Calculated properties

N transfer from adsorbed N2O to the surface, leaving adsorbed NO, on Ru(0001) already bearing 1.9 MeCp ligands per square nanometer, cell cross-section 1.59 nm^2 by rev-vdW-DF2 → transition-state N–N bond length for the bond being broken 1.68 Å, ν_imag of the transition state (magnitude, slab frozen) 328 cm-1, q_ads(TS), net Bader charge -1.30 e, ZPE correction to E_a,fwd -0.02 eV